Calculated properties

WZ AlAs (11$\bar{2}$0) surface, slab thickness = 10.0 Å; DFT-r2SCAN; ionization potential (IP): 5.74 eV [experimental value: AlAs (F-43m): ionisation energy 6 eV]